Ti2O2(PO4) (space group C2/m)
functional: r2SCAN+U
nearest neighbours (P–O): 1.53 Å
nearest neighbours (Ti–O): 1.75 Å

MgHf4Ru5 (space group P4/mmm)
functional: DFT (r2SCAN)
nearest neighbours (Hf–Ru): 2.71 Å
nearest neighbours (Mg–Ru): 2.78 Å

Na2TiF5 (space group P21/c)
functional: r2SCAN+U
nearest neighbours (Ti–F): 1.90 Å
nearest neighbours (Na–F): 2.23 Å

K2SmP2S7 (space group C2)
functional: r2SCAN+rVV10
nearest neighbours (P–S): 2.00 Å
nearest neighbours (Sm–S): 2.86 Å
nearest neighbours (K–S): 3.16 Å